Simulation summary

r2SCAN ΔSCF on r2SCAN+rVV10 geometries run on W(110), with half a layer of O in threefold hollows (2×1), C atom (in C2H5Zn; bonded to 3 H and C) of the adsorbed product of the step ZnEt2 → ZnEt* + Et*, coverage 0.88 per nm² (remark: its lab check passed, but had no case like this; the product may have lower forms) finished: C 1s core-level binding energy relative to E_F (calibrated against one experimental peak) = 284.24 eV
r2SCAN+rVV10//rev-vdW-DF2 run on splitting of chemisorbed CH₃N(CH₃)CH₂CH₂NCH₂ into adsorbed CH₃N(CH₃)CH₂CH₂NCH and a hydrogen adatom on Al-terminated Ni₂Al₃(10-11) (remark: not checked against measurements) finished: reaction energy for separately adsorbed reactants and products = -0.33 eV
LAK on r2SCAN geometries run on a-In–Ga–Zn–O with cation ratio In:Ga:Zn = 2:3:1, Zn atom (bonded to 4 O; 3.71 Å from the defect) at an O vacancy with one H 2.0 Å away (charge -1; as H on metal; the missing O was bonded to 1 In and 2 Ga; the metals nearest to the vacant site are In at 1.5 Å, Ga at 2.0 Å, Ga at 2.6 Å, Zn at 3.3 Å and Ga at 3.4 Å) (remark: such values missed their lab check; a learned potential made the glass; it may ionize in a larger cell; metals trap two of the electrons, and in HSE06 such forms are almost never as stable as charge +1) finished: ⁶⁷Zn quadrupole coupling C_Q (eQV_zz/h) = 19.7 MHz
r2SCAN meta-GGA run on wurtzite GaN (P63mc), Si on Ga's site next to a vacancy of Ga, charge -2, C1 symmetry, local vibrational mode: the 5th highest of 6 found about its light atoms, in a phonon gap (remark: the defect has a further local mode, which wasn't calculated) finished: kinetic energy distribution (KED) fraction for the Si atom in the defect = 0.41, fraction of the mode's kinetic energy on one N atom 1.79 Å from the defect Si atom = 0.11, mode kinetic energy fraction on N at 1.80 Å from the defect Si atom (higher value of 2 such neighbors) = 0.11, fraction of the mode's kinetic energy on one N atom 1.69 Å from the defect Si atom = 0.08, mode kinetic energy fraction on N at 1.80 Å from the defect Si atom (lower value of 2 such neighbors) = 0.05, vibration angle of the defect's Si atom with respect to the c-axis = 68 deg
optB88-vdW//rev-vdW-DF2 run on the reaction MoH(Cp)* → MoH* + (Cp)* on Si-terminated Mo5Si3(110) (remark: the same calculation in rev-vdW-DF2 missed its lab check; the saddle has no imaginary mode on a rigid slab) finished: energy barrier for the surface reaction from the adsorbed initial state = 2.68 eV
r2SCAN+rVV10//rev-vdW-DF2 run on O-transfer step from adsorbed HCOOH to the Pt(111) surface, HCOOH* → CHOH* + O* (remark: not checked against measurements) finished: reaction energy for separately adsorbed reactants and products = 0.54 eV
r2SCAN on HSE06 geometries run on m-ZrO₂, complex of a F interstitial defect and Al incorporated on the Zr sublattice, charge -1, spin 1/2, about C1 symmetry, nucleus: Al with 5 O at 1.83 to 2.14 Å, part of the defect, 3.62 Å from the atom with the most spin (remark: this charge is never the stable one; the isotropic part lacks core polarization) finished: ²⁷Al isotropic hyperfine coupling constant = -0.24 MHz, ²⁷Al anisotropic hyperfine constant b (A∥ = a + 2b) = 0.30 MHz
RPBE on r2SCAN geometries run on hydroxylated monoclinic HfO2(001), with 7.6 bridging OH per nm², then modified (added HF: 0.9 per nm²), recoil ejection of HfF from the surface, HfF with 6 Hf-O bonds to the surface given a translational kick straight out along the normal, its Hf starting 1.90 Å under the highest atom, in a 1.06 nm² cell at 0 K (remark: not checked against measurements) finished: ΔE for removal of neutral HfF to infinity (all atoms frozen) = 18.04 eV
ωB97M-V//ωB97X-D3(BJ) run on gas-phase dissociation As(NHMe)3 → As(NHMe)2 + NHMe (remark: not checked against measurements) finished: BDE at 0 K = 2.75 eV
r2SCAN meta-GGA run on O-site Cl dopant in a-InGaZnO₄ (3 K/ps quench), first coordination shell of the O site before defect formation: Ga 1.88 Å, Zn 2.02 Å, Zn 2.10 Å, In 2.29 Å (remark: a learned potential made the glass; not checked against measurements; one site in one model; includes a lasting rearrangement of the glass) finished: Fermi level, counted upwards from the conduction band minimum, at which the ion takes two electrons and parts into a neutral O vacancy and a distant ion (charge +1) = 0.79 eV
LAK with a full core hole on r2SCAN geometries run on Ga-Zn-O in the amorphous phase (Ga:Zn at. ratio 5:1), O atom (neighbours Ga at 1.81 Å (which has 4 O), Ga at 1.82 Å (4 O), Zn at 2.07 Å (4 O); 3.41 Å from the defect) at an O vacancy (charge 0; the missing O was bonded to 2 Ga and 1 Zn; nearest metals Ga at 1.2 Å, Ga at 1.6 Å, Zn at 2.5 Å, Ga at 3.1 Å and Ga at 3.3 Å), 1 eV broadening, energies calibrated against the measured ZnO peak (remark: not checked against measurements; a learned potential made the glass) finished: absorption cross-section at the only O K-edge peak = 1.09 Mb
DD-PBE0 on HSE06 geometries run on wurtzite AlN (P63mc), Hg on Al's site, charge +1, spin 1, about Cs symmetry, nucleus: Al with 4 N at 1.87 to 1.92 Å, 1.92 Å from the atom with the most spin (remark: the isotropic part lacks core polarization) finished: ²⁷Al isotropic hyperfine coupling constant = -9.32 MHz, ²⁷Al anisotropic hyperfine constant b (A∥ = a + 2b) = 0.54 MHz
r2SCAN+rVV10 + harmonic transition-state theory on rescaled rev-vdW-DF2 geometries and vibrations run on inward hopping of N atoms at the RuAl(110) surface with Al/Ru termination, 1.3 N atoms/nm², from the lowest-energy site within 2.15 Å below the surface to the lowest-energy site at a depth of 2.15–4.3 Å (remark: not checked against measurements; the slab may have a lower magnetic state) finished: log₁₀(k/s⁻¹) at 200 °C = -3.2, log₁₀(k/s⁻¹) at 300 °C = -0.4, log₁₀(k/s⁻¹) at 400 °C = 1.6
PBEsol on rescaled r2SCAN geometries run on orthorhombic ZrSi₂ (Cmcm, #63), unsupported 0.84-nm-thick nanosheet with (110) faces, made, 14-layer slab, Si-terminated on both sides, outermost Si–Si interlayer spacing 0.37 Å before relaxation, transport along [1-10] at 300 K (remark: not checked against measurements) finished: ballistic conductance per width G/W at -0.2 eV relative to the Fermi level = 3.34 G₀/nm, ballistic conductance per width G/W at -0.1 eV relative to the Fermi level = 3.38 G₀/nm, ballistic conductance per width G/W at +0.1 eV relative to the Fermi level = 2.72 G₀/nm, ballistic conductance per width G/W at +0.2 eV relative to the Fermi level = 2.14 G₀/nm
r2SCAN+rVV10 run on uncovered (110) face of tantalum, band of the bend of CH bonded to two C and Ru (mixed with the C-C stretch of CH bonded to two C and Ru; the 4th highest in wavenumber of 6 such; 2 modes per cell) at the reacting site after the step RuCp2 → Ru(C5H5)* + C5H5*, A_cell = 1.2 nm² (remark: such values missed their lab check in r2SCAN+rVV10; the product may have lower forms) finished: intensity-weighted band centre (harmonic) = 1020 1/cm, vibrational wavenumber in the harmonic approximation with hydrogen exchanged for deuterium = 778 1/cm
r2SCAN meta-GGA run on heavily germanium-doped InN (P63mc, 6.25% of the indium replaced, 2.0×10²¹ dopant atoms/cm³), periodic dopants in charge state q = 0, undoped lattice parameters from r2SCAN, w/o SOC (remark: not checked against measurements) finished: v_doped/v_undoped (band velocity at the Fermi surface, supercell folding corrected) = 0.99, Fermi-surface spectral weight of the unfolded band = 91 %, Ge contribution to the band at the Fermi level = 3.6 %, fraction of the band on the replaced host atom prior to doping, at the Fermi surface = 2.5 %
HSE06 hybrid DFT run on theta-Al2O3 (C2/m), Hf on Al's site next to a vacancy of O, charge 0, spin 1/2, on the Al site with 6 O at a mean 1.93 Å and the O site with 3 Al at a mean 1.79 Å, about Cs symmetry, nucleus: Al with 4 O at 1.74 to 1.80 Å, 5.07 Å from the atom with the most spin, mean of 2 alike finished: ²⁷Al quadrupolar coupling constant = 5.35 MHz, asymmetry of the EFG tensor = 0.47, atomic spin population (Voronoi partitioning) = 0.004 electrons, net s-electron spin within the atom's projector augmented-wave sphere = 0.001 electrons, N_p↑ − N_p↓ in the atom's PAW sphere = 0.002 electrons, integrated d spin density inside the atomic PAW sphere = 0.001 electrons
r2SCAN+rVV10 run on α-cristobalite SiO₂(101) surface with OSiMe3 and OH densities of 2.4 and 2.4 nm⁻², reaction O-H* + ZnEt2 → O-ZnEt* + C2H6 (first ligand exchange), lateral cell size 1.63 nm² finished: slab HOMO energy vs. vacuum before reaction = -6.86 eV, energy of the slab's lowest unoccupied state relative to the vacuum level before reaction = -0.94 eV, μ_z(TS) − μ_z(initial surface) per cell with z pointing out of the surface = 0.17 e Å
HSE06 hybrid DFT run on h-BN, complex of C incorporated on the N sublattice and C incorporated on the N sublattice, at the measured lattice, charge -1, spin 1/2, about C2v symmetry, nucleus: B with 2 N at 1.45 to 1.46 Å and 1 C at 1.48 Å, 1.48 Å from the atom with the most spin, mean of 2 alike finished: ¹¹B quadrupolar coupling constant C_Q = 4.05 MHz, asymmetry of the EFG tensor = 0.46, atomic spin population (Voronoi partitioning) = 0.040 electrons, net s-electron spin within the atom's projector augmented-wave sphere = -0.001 electrons, N_p↑ − N_p↓ in the atom's PAW sphere = 0.013 electrons
ωB97X-D3(BJ) run on post-reaction complex of the ligand exchange TiBr₄ + In(CH₃)₃ → Ti(CH₃)Br₃ + In(CH₃)₂Br in the gas phase, singlet state finished: S − S(separated reactants) at 298 K and 1 bar = -162.8 J/(mol K), internuclear distance R(Br–In) of the additional bond between the two reactant fragments = 2.69 Å, Mayer bond order of the extra bromine–indium bond connecting the two reactant fragments = 0.44, overall charge on the first reactant's atoms by Hirshfeld (stockholder) partitioning = -0.18 e
ωB97M-V/SMD//B3LYP-D4 with no outer waters run on [Sn(NH₂OH)(H₂O)₄]2+ cation in aqueous media, roughly square pyramidal, singlet, ligand bound by 1 O on N, protonated at amine N; ligand, in any protonation state: hydroxylamine finished: energy of the highest occupied molecular orbital = -9.979 eV, E(LUMO) (may correspond to a diffuse state) = 0.491 eV, implicit solvation energy = -875.8 kJ mol⁻¹, dipole moment relative to the centre of mass = 8.71 D
HSE06 on r2SCAN geometries run on amorphous Ga-Zn oxide (Ga:Zn = 1:1), O atom (bonded to 1 Ga and 2 Zn; 3.32 Å from the defect) at an O vacancy (charge +2; the missing O was bonded to 1 Ga and 3 Zn; nearest metals Ga at 2.1 Å, Zn at 2.2 Å, Zn at 2.3 Å, Zn at 2.4 Å and Zn at 3.7 Å) (remark: such values missed their lab check; a learned potential made the glass) finished: ¹⁷O quadrupole coupling constant (C_Q) = 3.28 MHz
r2SCAN meta-GGA run on cubic OsAl (Pm-3m, #221), K diffusion by exchange with a vacancy, substituting for Al, as a complex with a vacant Al site (remark: this method missed its lab check) finished: activation energy for diffusion with a frozen-in vacancy concentration = 2.15 eV
PBEsol ΔSCF on HSE06 geometries run on SiO₂-capped Si₀.₇₅Ge₀.₂₅(110) pseudomorphically strained to silicon, Si atom (bonded to 1 H at 1.51 Å, 1 O at 1.72 Å and 3 Si at 2.36 to 2.45 Å; bonded to the added H; 0.4 Å into the Si0.75Ge0.25 from the interface) at interstitial H (charge -1; 0.1 Å into the Si0.75Ge0.25 from the interface) in a stack (remark: atoms' shifts narrowly missed their lab check; one small model of the interface; the frozen core made Si's shifts 12% too large in test molecules) finished: XPS binding-energy shift of Si 2p from the same atom's defect-free value = -0.81 eV, initial-state part of the defect-induced Si 2p BE shift (same atom, with vs. without the defect) = -0.82 eV, screening part of the defect-induced Si 2p core-level shift (same atom, with vs. without the defect) = 0.01 eV
one-shot HSE06 on r2SCAN+rVV10 orbitals and geometries run on free-standing (110) slab of tetragonal (P42/nmc) Hf₀.₅Zr₀.₅O₂ with 6 cation layers, indices based on a 3.6 × 3.6 × 5.2 Å unit cell, alternating Hf/Zr layers, 2 extra O (peroxo) per 26 Å² on each side (remark: not checked against measurements; it may have no barrier to the lower form; only metastable; the k-mesh can miss a band edge) finished: mean electron affinity of the two faces = 3.22 eV
DFT (PBEsol) run on alpha-Ti, He diffusing interstitially, path: the lowest for long-range travel finished: activation barrier for hopping = 0.33 eV
r2SCAN on HSE06 geometries run on tetragonal ZrSiO₄ (I4₁/amd, #141), complex of a H interstitial defect and Y incorporated on the Zr sublattice, charge -1, spin 1/2, about C1 symmetry, nucleus: O with 1 Si at 1.61 Å and 2 Zr at 2.16 to 2.20 Å, 2.16 Å from the atom with the most spin (remark: this charge is never the stable one; the sign means little, as η is near 1) finished: ¹⁷O quadrupole coupling constant = -2.57 MHz
HSE06 hybrid DFT run on substitutional nitrogen (N_O) near the interface in an amorphous HfO₂-on-In₃GaZn₂O₈ stack, both layers amorphous, site with 1 Ga, 2 In and 1 Zn neighbors in amorphous In₃GaZn₂O₈, 6.4 Å away from interface 1 (remark: one site in one model; a metastable level; includes a wider rearrangement of the stack; this method missed its lab check) finished: ε(+3/+2) − E_VBM, a-In₃GaZn₂O₈ = 1.15 eV, (+3/+2) charge transition level below the CBM of amorphous In₃GaZn₂O₈ = 1.12 eV, ε(+3/+2) − E_VBM, a-HfO₂ = 1.30 eV, (+3/+2) charge transition level below the CBM of amorphous HfO₂ = 4.25 eV
r2SCAN meta-GGA run on CuAu-type In₀.₅Ga₀.₅As, Pd incorporated on the Ga sublattice, M_tot = 1 μ_B at q = 0, M_tot = 0 μ_B at q = -1 (remark: one charge would lose its carrier to a band; from an extrapolated curve; such barriers missed their lab check, and real ones can be far lower) finished: Marcus barrier for electron capture in charge state 0 = 0.03 eV, ΔE_b for hole capture, q = -1 (classical, from potential energy curves along the configuration coordinate) = 0.10 eV, Marcus-theory energy barrier to hole capture, initial charge -1 = 0.10 eV
LAK on r2SCAN geometries run on In-Zn-O in the amorphous phase (In:Zn at. ratio 2:1), O atom (bonded to 3 In and 1 Zn; 3.42 Å from the defect) at interstitial H (charge -1; as a hydroxyl; nearest metals Zn at 2.2 Å, In at 2.3 Å, In at 2.4 Å, In at 2.6 Å and Zn at 2.7 Å) (remark: such values missed their lab check; a learned potential made the glass; it may ionize in a larger cell; metals trap two of the electrons, and in HSE06 such forms are almost never as stable as charge +1; includes a lasting rearrangement of the glass) finished: ¹⁷O quadrupole coupling constant (C_Q) = 2.17 MHz
HSE06 hybrid DFT run on Cl on O's site in amorphous In-Zn oxide (In:Zn = 1:3), mean over sites (remark: a learned potential made the glass; not checked against measurements; some sites trap no further electrons; some of its traps are shallow in r2SCAN, and may ionise in a larger cell) finished: (+1/-1) thermodynamic transition level below the conduction band edge = -1.33 eV
HSE06 on r2SCAN+rVV10 geometries run on bilayer of GaSe-type GaInS2 (S-Ga-In-S from the bottom) on SnS2 in AbC BaaB stacking, sites labeled bottom to top, uppercase for anions and lowercase for cations, strained to the same lattice parameter (remark: not checked against measurements) finished: VBM relative to the vacuum level above (at 0.28 of the way from Γ to K) = -7.124 eV, layer 1 character of the valence-band maximum (bottom layer = 1) = 7 %, layer 2 character of the valence-band maximum (bottom layer = 1) = 93 %, M-valley conduction band edge E_c relative to the vacuum level on the upper side = -5.471 eV, share of the CBM partial charge density in layer 1 from the bottom = 99 %, share of the CBM partial charge density in layer 2 from the bottom = 1 %